Computed values

Crystal	Space group	Functional	Remark	Result
P63/mmc Ta2AlC(0001) on Pm-3m TiRu(110)	-	r2SCAN+rVV10	-	W_sep 5.34 J/m^2; closest atomic contact across the interface 2.54 Å; ΔΦ (film relative to the substrate) 0.549 eV
cuprite cuprous oxide (110) on zinc-blende zinc telluride (110)	-	r2SCAN+rVV10 with HSE06 band edges	-	valence-band edge of the film above that of the substrate 0.0200 eV; conduction-band edge of the film above that of the substrate -0.0619 eV
delafossite PtCoO2(0001) on a hexagonal Ta4AlC3(0001) substrate, coincidence cell 2	-	r2SCAN+rVV10	-	W_sep 7.36 J/m^2; closest atomic contact across the interface 2.43 Å; ΔΦ (film relative to the substrate) 0.588 eV
trigonal Ho2O2Se(01-11) on M'-GdTaO4(001)	-	r2SCAN+rVV10 with HSE06 band edges	4f levels left out	valence-band edge of the film above that of the substrate 2.86 eV; conduction-band edge of the film above that of the substrate 0.224 eV
Al0.625Ga0.375Sb/In0.1875Al0.8125Sb on In0.1875Al0.8125Sb(001)	-	HSE06 + spin-orbit coupling	-	conduction-band edge of the second layer above that of the first layer 0.135 eV; valence-band edge of the first layer above that of the second layer 0.152 eV; computed band gap of the first layer 1.20 eV; computed band gap of the second layer 1.48 eV
Ge8Te7Se	R3m, No. 160	an estimate of the branch point (r2SCAN+rVV10)	-	charge neutrality level above the VBM -0.34 eV
Fm-3m Al(110) on Cmcm Sr2Ta2O7(010)	-	r2SCAN+rVV10	this method failed a lab check: work of separation	W_sep 1.36 J/m^2
hexagonal Zr5Ge3(10-10)/tetragonal tin monoxide (001) contact	-	r2SCAN+rVV10 with HSE06 band edges	this method failed a lab check: a barrier's change between two metals on one substrate	n-type barrier height -0.176 eV; p-type barrier height 0.418 eV